At the r2SCAN level, tetragonal Hf4NbC4 (space group I4/m, tetragonal) shows a density of states at the Fermi energy of 0.46 per eV per atom.